DFT results

Cl at the O position (ClO) in cubic antiperovskite Ca3SnO (site fraction 1/7) was studied in r2SCAN+D3(BJ), where its substitutional energy equals 4.01 eV. Within r2SCAN, Hf2TaS3Se3 [P3m1, No. 156] is found to have an electronic density of states near the Fermi level (within about 0.4 eV) of 0.255 states/eV per atom. YRh2PdGa4 [R-3m] was studied in r2SCAN, where its unit cell dimension a equals 4.219 Å, its cell length c equals 25.75 Å, its ρ_calc equals 8.535 g cm⁻³, its average nearest-neighbour interatomic distance equals 2.616 Å and its minimum nearest-neighbour distance equals 2.541 Å. Sc2SbBi [Pbcm, No. 57] was studied in r2SCAN+SOC, where its electronic density of states near the Fermi level (within about 0.4 eV) equals 0.254 states/eV per atom. Within PBEsol, Ca at the Mg position (CaMg) in MgZrRhZn [F-43m, No. 216] (site fraction 1/8) is found to have an electronic density of states near the Fermi level (within about 0.4 eV) of 0.635 states/eV per atom. The (010) surface of In2Te [Cmcm] (12.9 Å film) was studied in HSE06, where its work function φ equals 4.48 eV. The (11-20) face of Ca2LaN2 [R-3m, No. 166] (5.5-Å-thick slab) was studied in HISS, where its theoretical energy band gap equals 0.00 eV. Within rVV10, a (101) film of Ag2Cu3 (about 8 Å thick) is found to have a work function φ of 4.64 eV. NbV3Cr2Co2 [I4mm] was studied in BEEF-vdW, where its total magnetic moment per atom equals 0.26 μ_B/atom. Within WC, Zr at the La position (ZrLa) in LaTiPO [P4/nmm, No. 129] (site fraction 1/8) is found to have an electronic density of states near the Fermi level (within about 0.4 eV) of 0.537 states/eV per atom. Lu at the Zr position (LuZr) in AgFeZr2F11 [C2/m, No. 12] (site fraction 1/4) was studied in PBEsol, where its substitutional energy equals -0.58 eV. Within HSE06, a neutral Si vacancy defect (Va_Si) (next to 2 Si, 2 Ti, 4 V and 3 Zr) in ordered Zr1.5Ti1.5V2Si3 [Amm2, No. 38] (32-atom cell, chemical potentials of the pure elements) (remark: doubtful: it includes the strain energy of another functional's geometry) is found to have an E_f of 4.09 eV. Within PET-OMat-S (machine-learned potential), Hf6RuS [P-1, No. 2] is found to have a θD from elastic constants of 244.6 K. Within MACE-MPA-0 (machine-learned potential), FeSn4 [P4/mcc, No. 124] is found to have a G_VRH of 12.49 GPa, a modulus of elasticity (Hill average) of 33.98 GPa, a C11 of 53.67 GPa, a C12 of 24.07 GPa, a C13 of 37.84 GPa and a C33 of 69.57 GPa. The (101) face of Cs2TeI4 [I4/mmm, No. 139] (6.4-Å-thick slab) was studied in r2SCAN+D3(BJ)-ATM, where its electron affinity (EA) equals 3.22 eV. Within PBEsol+DMFT, the (010) surface of Zr2CrN3 [Immm] (9.0 Å film) is found to have a largest persistent d-electron local moment in the paramagnet of 3.412 μB and a max. d-shell μ_inst of 3.596 μB.